Computed values

When an ordered monolayer of the silanetriol C12H12O3Si (O-H* + R-Si(OH)3 → O-Si(OH)2R* + H2O, R = biphenyl-4-yl) on hydroxylated α-cristobalite SiO$_2$(101) with 4.9 OH/nm² as single silanols is calculated with BEEF-vdW on rev-vdW-DF2 geometries (remark: not checked against measurements; the silanes aren't cross-linked; a small difference, which magnifies errors; at one density or more, includes a rearrangement of the surface), the reaction energy per additional molecule as coverage goes from 2.45 to 4.90 nm⁻² (negative if favourable) is 0.1 eV.
We ran optB88-vdW//r2SCAN+rVV10 on an inhibitor layer of methoxytrimethylsilane (bound by SiMe3(OMe) + H* → SiC3H9* + CH4O) on amorphous HfO2 with 6.7 OH per nm² (1.19 nm² cell) (remark: r2SCAN+rVV10 missed its lab check on layers' densities and losses; one patch of a glass that a learned potential made) and found that its mean reaction energy of the molecules added between 0 and 0.8 per nm² is -0.48 eV, its mean reaction energy of the molecules added between 0.8 and 1.7 per nm² is -0.58 eV, its mean reaction energy of the molecules added between 1.7 and 2.5 per nm² is -0.27 eV and its mean reaction energy of the molecules added between 2.5 and 3.3 per nm² is -0.07 eV.